Calculated properties

HSE predicts that BaAmF5 (space group C2/c) has a calculated E_g^dir of 3.82 eV.

In the lab, Mn3O4 (I41/amd) shows a formation enthalpy of -1378.8 kJ/mol, or -2.0415 eV/atom (298 K). r2SCAN+U predicts that Mn3O4 (space group C2/m) has an E_f of -2.03 eV atom⁻¹.